zinc blende GaN with Ca on 8.33% of the cation sites and Sn on 8.33% of the cation sites, stress-free, one quasi-random Ga40Ca4Sn4N48 cell by r2SCAN+rVV10 → mean Bader net atomic charge on gallium 1.64 e, mean Bader net atomic charge on tin 1.99 e, mean Bader net atomic charge on calcium 1.45 e, mean Bader net atomic charge on nitrogen -1.65 e
Si2H6(a) → SiH3SiH2(a) + H(a) on the Ru(0001) surface with a preadsorbed chlorine density of 5.9 atoms/nm², 1.02 nm² cell by rev-vdW-DF2 (remark: not checked against measurements; an adsorbate has partly split; it may split as it lands) → reaction energy relative to isolated adsorbed species, without coadsorbate interactions -0.56 eV